## Be5CdO6 [No. 8], neutral Be vacancy defect (site 3 of 5), 36-atom host supercell
HSE06+D3(BJ)-ATM results
calculated widest DOS gap near the Fermi level EF: 3.045 eV
calculated occupied-unoccupied gap: 0.135 eV
total spin moment per cell: 2 Bohr magnetons
maximum site-projected spin moment: 0.527 Bohr magnetons

## LaAu [No. 63], (010) surface plane, slab thickness = 5.7 Å
PBEsol results
N(E) within ~0.2 eV of EF: 1.141 states/eV per atom

## Hf2NbMoN4 [No. 187], neutral N vacancy defect (next to 3 Hf and 3 Nb), 32-atom host supercell
PBEsol results
N(E) within ~0.4 eV of EF: 0.469 states/eV per atom

## reidite (ZrSiO4) [No. 88], (101) surface plane, slab thickness = 12.9 Å
rigid-ion Morse (force field) results
surface energy γ: 2.3 J/m²